Computed values

tetragonal SrCo2Al9 (I41/amd, #141) was studied in r²SCAN, where its C_abs/V of a small sphere in water (400–700 nm) equals 11 μm²/μm³ and its C_abs/V of a small sphere in water (700–1350 nm) equals 3.9 μm²/μm³. Within r²SCAN, tetragonal Ca2OTe (P4/nmm, #129) is found to have an in-plane (ab) hole effective mass of 3.0 m_e and a hole mass parallel to the c-axis of 0.33 m_e. Within r²SCAN, orthorhombic Sc2IrPdGa4 (Amm2, #38) is found to have a total DOS at the Fermi energy calculated with SOC of 0.50 per eV per atom. Within r²SCAN, LuFe4B (P6/mmm) is found to have a ΔH_f of -0.2 eV/atom. Within r²SCAN, tetragonal BaPd2P4 (I4/mmm, #139) is found to have a Ba-site V_zz of -6.93 ×10²¹ V/m², a Ba quadrupolar asymmetry parameter η_Q of 0.00, a Ba quadrupolar coupling magnitude of 39.6 MHz, a highest zero-field quadrupole resonance frequency of the Ba nuclei of 19.8 MHz, a P-site V_zz of 6.36 ×10²¹ V/m² and a P quadrupolar asymmetry parameter η_Q of 0.60. Within r2SCAN with spin–orbit coupling, monoclinic Cs2Cd2O3 (P21/c, #14) is found to have a spin-splitting energy ΔE (VB) of 0.00 meV, an α (VB spin splitting) of 0.00 eV Å, a SOC-induced conduction-band spin splitting of 0.00 meV and a conduction-band spin-splitting coefficient α of 0.00 eV Å. Within r²SCAN, hexagonal Ba6Sn2Ge (P-62m, #189) is found to have an Im ε_inter at ħω = 0.5 eV of 6.2, an Im ε_inter at ħω = 0.75 eV of 4.4, an Im ε_inter at ħω = 1 eV of 11, an Im ε_inter at ħω = 1.25 eV of 18, an Im ε_inter at ħω = 1.5 eV of 21 and an Im ε_inter at ħω = 2 eV of 14. Within r²SCAN, hexagonal Ce2AuSi3 (P-6m2, #187) is found to have a DOS at the Fermi level of 1.01 per eV per atom. orthorhombic LaCu3Al2 (Cmmm, #65) was studied in r²SCAN, where its cell volume per atom equals 17 Å^3/atom. tetragonal La4BiTe3 (I4/mmm, #139) was studied in r2SCAN+rVV10, where its color coordinate L* equals 55, its CIELAB a* equals 3, its CIELAB b* equals -6 and its metric chroma C*_ab equals 6. monoclinic NiTeSe (Cm, #8) was studied in r2SCAN+rVV10, where its optical reflectivity R at 450 nm equals 54 %, its optical reflectivity R at 550 nm equals 58 %, its optical reflectivity R at 633 nm equals 59 % and its optical reflectivity R at 650 nm equals 59 %. triclinic FeGa2SeS3 (P1, #1) was studied in r²SCAN, where its 45 component of the elastic stiffness tensor in Voigt notation equals -0.4 GPa, its 46 component of the elastic stiffness tensor in Voigt notation equals -0.2 GPa and its 56 component of the elastic stiffness tensor in Voigt notation equals 0.6 GPa. tetragonal ScMg8 (I4/mmm, #139) was studied in r²SCAN, where its hyperbolic bandwidth equals 0.00 eV and its ⟨ε_2^inter⟩ (800–2500 nm) equals 67. 193Ir Mössbauer spectroscopy of tetragonal Ca2IrIn8 (P4/mmm, #123) was studied in r²SCAN, where its δ(Ir) relative to metallic Ir equals -0.62 mm/s. Within r²SCAN, Y4CoIn (C2/c) is found to have a nearest-neighbour bond length d(Y–Co) of 2.77 Å and a nearest-neighbour bond length d(Y–In) of 3.20 Å. tetragonal AcCoPH (P4/nmm, #129) was studied in HSE, where its magnitude of the largest Co magnetic moment within atomic spheres equals 1.27 Bohr magnetons.